Calculated properties

Task: estimate the r2SCAN ΔSCF on r2SCAN+rVV10 geometries result for a surface Hf atom (bonded to 4 O and 2 F, and to F of the adsorbate; 0.9 Å below the adsorbate-free surface's top heavy atom) beside intact adsorbed MoF6 on fluorinated (001) surface of monoclinic HfO2 with a bridging F coverage of 7.6 nm⁻² (coverage = 0.95/nm2) (remark: its lab check passed, but had no case like this; one of several forms of this termination; the surface is metastable, as it has a lower form; partly dissociated, with a bond stretched by over 18%; at best metastable, as a reacted form is lower; less sure for a transition metal in a compound).
Answer: hafnium 4f7/2 core-electron binding energy shift (ΔCEBE) from the same level in the substrate 0.28 eV, ΔBE_initial(Hf 4f7/2) vs. substrate peak -0.04 eV and Hf 4f7/2 final-state shift vs. the substrate line 0.32 eV